Calculated properties

Compound & System & Method & Remark & Hirshfeld-partitioned spin magnetization on W [μ_B] & M_tot [μ_B] \\
\hline
single W atom on free-standing ML 1H-NbS2 with one empty S column & in its adsorbed configuration & rev-vdW-DF2 & the spin state depends on the k-mesh & 0.13 & 0.33 \\
single W atom on freestanding 1T-PtS2 monolayer with one S vacancy in the top S layer & adatom binding site reached from the lower side & r2SCAN+rVV10 & the spin state depends on the k-mesh & 2.12 & 6 \\